Simulation summary

The carbon–hydrogen complex (C_Si–H_i) in alpha-quartz SiO2 in P3221, No. 154 (charge +1, C1 symmetry, local vibrational mode: the highest of 6, mainly a stretch of O-H) was studied in PBEsol at r2SCAN's lattice, where its harmonic vibrational wavenumber equals 3506 cm⁻¹.
The band of the antisymmetric stretch of H bonded to two Si (one mode per cell) at the reacting site after the step H* + H* → H2(g) (with both atoms from the first of two neighbouring top atoms that aren't dimerised (SiH-H and SiH-H); each site atom also has an outer H) on Si(001)-2x1 with a chemisorbed H layer (2.4 nm² per periodic cell) was studied in rev-vdW-DF2 (remark: the product may have lower forms), where its ω_harm equals 1510 cm⁻¹.
The band of the O-H stretch of hydrogen-bonded OH bonded to two Hf (2 modes per cell) at the reacting site before the step O-H* + WF6 → O-WF5* + HF on hydroxylated monoclinic HfO2(-111), with 2.3 terminal OH and 2.3 bridging OH per nm² (1.3 nm² cell) was studied in rev-vdW-DF2 (remark: such values missed their lab check in r2SCAN+rVV10), where its intensity-weighted band center in the harmonic approximation equals 2947 cm⁻¹.
Within r2SCAN+rVV10, the band of the symmetric N-H stretch of weakly hydrogen-bonded NH2 bonded to Si (4 modes per cell) at the reacting site before the step N-MoF5* + NH3 → N-MoF4(NH2)* + HF (earlier: MoF6 binds at N-H and loses F as HF; one surface proton had also moved) on β-phase Si3N4 (0001) surface with areal densities of 6.0 NH2/nm² and 6.0 NH/nm² (1.5 nm² per periodic cell) (remark: such values missed their lab check in r2SCAN+rVV10) is found to have an intensity-weighted band center in the harmonic approximation of 3519 cm⁻¹ and a harmonic wavenumber after deuteration (H → D) of 2545 cm⁻¹.
Within r2SCAN, the carbon–lanthanum complex (C_O–La_Al) in sapphire (Al2O3) (charge 0, C1 symmetry, local vibrational mode: the highest of 2) (remark: its lab check passed, but had no case like this) is found to have a harmonic vibrational wavenumber of 991 cm⁻¹ and a vibrational frequency in the harmonic approximation with the defect's C labelled as ¹³C rather than ¹²C of 963 cm⁻¹.
Within r2SCAN+rVV10, the band of the umbrella of CH3 bonded to Si (3 modes per cell) at the reacting site after the step O-H* + SiMe3(NMe2) → O-SiMe3* + HNMe2 on 4H-SiC(0001) with one Si–OH bond at every outermost Si atom (1.0 nm² per periodic cell) (remark: an idealized termination; the product may have lower forms) is found to have an intensity-weighted band center in the harmonic approximation of 1266 cm⁻¹ and a harmonic wavenumber after deuteration (H → D) of 1002 cm⁻¹.